First-principles data

compound; space group; case; experimental value; functional; remark; result
Cs2NpBr6; Fm-3m; (111) surface, 19.0 Å film; -; PBEsol+U+D3(BJ); -; highest spin magnetic moment among all atomic sites 3.195 Bohr magnetons
Mg₅Rh₄Pd; P4/mmm; (110) surface plane, 6.6 Å film; -; MS1; -; E_vac − EF 4.36 eV
ordered Hf₀.₈Zr₀.₂S₁.₆Te₀.₄; C2/m; -; -; vdW-DF2; -; density of states within about 0.4 eV of the Fermi energy 0.175 states/eV per atom
Mg2VO4; Fd-3m; -; -; GGA-PBEsol; -; "density of states within about 0.4 eV of the Fermi energy 0.370 states/eV per atom; degree of spin polarisation around EF 99.85 %; Hill shear modulus 76.35 GPa; Young's modulus (Voigt–Reuss–Hill average) 198.1 GPa; C11 244.4 GPa; C12 122.3 GPa"
W₃TaMo₂Al₂; Pmm2; -; -; PET-OMAD-S (machine-learned potential); -; B0 227 GPa
ZnInGeAs₃; Cm; -; -; GGA-PBEsol; -; ΔHf -0.13 eV/atom
YPdAs; Pnma; -; -; GGA-PBEsol; -; B0 122 GPa
Au₄Cu; I4/mmm; (001) surface plane, 9.7 Å film; Cu0.2Au0.8 (alloy): mean surface energy 1.14 J/m² (1123 K); rev-vdW-DF2; doubtful: it includes the strain energy of another functional's geometry; surface energy per unit area 1.19 J m-2
Pb₄CdS₂Te₃; Cm; -; -; B1WC; -; computed bandgap energy 1.05 eV
Mg₄In₄Sn; I4/mmm; (001) surface plane, 4.4 Å film; -; PBEsol+D3(BJ); -; computed bandgap energy 0.00 eV
Ti₆C₂N; P4₂/mnm; (100) surface plane, 7.4 Å film; -; r²SCAN; -; computed bandgap energy 0.00 eV
InAl₂PAs₂; P3m1; neutral As-on-In antisite (As_In) (next to 3 As and 1 P), 48-atom cell, from the pure elements; -; GGA-PBEsol; -; ΔEf 1.31 eV
CuAu-ordered CuInS₂; -; Bi-for-S substitution (Bi_S), 1 in 16; -; MACE-MPA-0+D3(BJ) (machine-learned potential); -; substitution energy E_sub 2.17 eV
ScNi6P4; P-6m2; neutral P vacancy (6-fold site), 33-atom cell, from the pure elements; -; r²SCAN; -; ΔEf 1.50 eV
PdNi₄S₈; F4̄3m; (001) surface plane, 9.4 Å film; -; GGA-PBEsol; -; surface energy per unit area 0.42 J m-2
CaHCl₂; P1̄; Te-for-Cl substitution (Te_Cl) (site 1 of 2), 1 in 20; -; DFT-LDA; -; "total spin magnetic moment of the cell 1 Bohr magnetons; highest spin magnetic moment among all atomic sites 0.836 Bohr magnetons"
α-quartz GeO2; P3221; -; band gap 6.6 eV (hexagonal, quartz type); DFT-LDA; -; computed bandgap energy 3.38 eV
InGa₆AsSb₆; P1; neutral missing Sb atom (v_Sb) (site 2 of 6), 42-atom cell; -; GGA-PBEsol; -; "avg. 1NN radial relaxation around the defect (+ outward, − inward) -0.608 Å; maximum host-atom displacement 2.051 Å"
TaSi₂; P3₂12; W-for-Si substitution (W_Si), 1 in 18; -; GGA-PBEsol; -; density of states within about 0.4 eV of the Fermi energy 0.343 states/eV per atom
AuCuInSn₃; P3m1; As-for-Sn substitution (As_Sn) (site 4 of 6), 1 in 18; -; HSE12s; -; density of states within about 0.4 eV of the Fermi energy 0.347 states/eV per atom
AgCrTeF2; P2/m; O substituting for F, 1 in 12; -; GGA-PBEsol; -; "a-axis length 3.859 Å; length of lattice vector b 5.709 Å; c 3.922 Å; ⟨d⟩ from the doped site to its 2 NNs 1.781 Å; per-atom volume change ΔV/V0 -1.095 %"
CsCNSe; Pnma; (010) surface plane, 12.7 Å film; -; HSE12; doubtful: it includes the strain energy of another functional's geometry; surface energy per unit area 0.07 J m-2
Co₃Cu₂; Cm; Pt-for-Cu substitution (Pt_Cu) (next to 10 Co and 2 Cu), 1 in 12; -; HSE; doubtful: it includes the strain energy of another functional's geometry; substitution energy E_sub -1.32 eV
Ag₃Cu₂; P4mm; (110) surface plane, 4.0 Å film; -; EAM (force field); -; surface energy per unit area 1.07 J m-2